Computed values

* aqueous reaction of water with the SiO<sub>2</sub> model cluster Si(OSiH<sub>3</sub>)F<sub>2</sub>-OSiH<sub>3</sub> that breaks the Si–O bond, model with 2 extra explicit waters, reacting associatively in pure water: LC-ωPBE-D3(BJ)/SMD//B3LYP-D4 (remark: this method missed its lab check) ΔG of the reactant complex vs. separated reactants (25 °C) 31.9 kJ/mol, Gibbs free energy of the first transition state (Si-O bond formation) relative to the separated reactants at 25 °C 46.2 kJ/mol, relative free energy ΔG of the adduct IM1 at 25 °C (separated reactants taken as zero) 25.5 kJ/mol, TS2 free energy referenced to the free reactants (H-transfer step, T = 25 °C) 59.2 kJ/mol, Gibbs energy ΔG of the 2nd intermediate (addition complex) relative to the infinitely separated reactants at 25 °C 39.0 kJ/mol, Gibbs free energy of the third intermediate (adduct) relative to the separated reactants at 25 °C 46.7 kJ/mol
* SiH(SiH<sub>3</sub>)(OH)-SiH<sub>3</sub> + H<sub>2</sub>O<sub>2</sub> + F⁻ in water, oxidation at the Si-Si bond (cluster model of silicon), 3 additional explicit water molecules, 1 M preassociated etchant, stepwise oxidation: DLPNO-CCSD(T)/CBS//B3LYP-D4 plus ωB97M-V/SMD solvation (remark: this method missed its lab check) ΔG of the reactant complex vs. separated reactants (25 °C) 9.2 kJ/mol, Gibbs free energy difference ΔG at 25 °C of transition state 1 (Si-O formation accompanied by H transfer) with respect to the sum of the isolated reactants 61.9 kJ/mol, relative Gibbs energy of the intermediate adduct (25 °C, separated reactants taken as zero) 44.6 kJ/mol, ΔG(TS2) vs. separated reactants (Si–O formation, Si–Si and O–O scission, H transfer, 25 °C) 62.4 kJ/mol, ΔG<sub>PC</sub> relative to isolated reactants (T = 25 °C) -519.2 kJ/mol
* wet chemical oxidation of the Si-Si bond of Si(SiH<sub>3</sub>)(OH)<sub>2</sub>-SiH<sub>3</sub> (Si cluster model) with aqueous H<sub>2</sub>O<sub>2</sub>, microsolvated with 1 extra H2O, 1 mol·L⁻¹ etchant, oxidation in several steps: ωB97M-V/SMD//B3LYP-D4 (remark: this method missed its lab check) ΔG of the reactant complex vs. separated reactants (25 °C) 21.8 kJ/mol, ΔG<sub>TS1</sub> vs. isolated reactants (Si–O bond making plus 2 H transfers, T = 25 °C) 105.6 kJ/mol, relative Gibbs energy of the intermediate adduct (25 °C, separated reactants taken as zero) 71.6 kJ/mol, ΔG(TS2) vs. separated reactants (Si–O formation, Si–Si and O–O scission, H transfer, 25 °C) 85.9 kJ/mol, ΔG<sub>PC</sub> relative to isolated reactants (T = 25 °C) -534.2 kJ/mol
* hydrolysis of the Si-Si bond in Si(SiH<sub>3</sub>)F<sub>2</sub>-SiH<sub>3</sub> (a cluster model of silicon) in aqueous solution, model with 2 extra explicit waters, reacting associatively in pure water: PBE0-D3(BJ)/SMD//B3LYP-D4 (remark: this method missed its lab check) ΔG of the reactant complex vs. separated reactants (25 °C) 23.3 kJ/mol, Gibbs free energy difference ΔG at 25 °C of transition state 1 (Si-O formation accompanied by H transfer) with respect to the sum of the isolated reactants 60.2 kJ/mol, relative Gibbs energy of the intermediate adduct (25 °C, separated reactants taken as zero) 33.1 kJ/mol, Gibbs free energy of TS2 (Si–Si cleavage with 2 H transfers) relative to the separated reactants at 25 °C 92.3 kJ/mol, ΔG<sub>PC</sub> relative to isolated reactants (T = 25 °C) -87.6 kJ/mol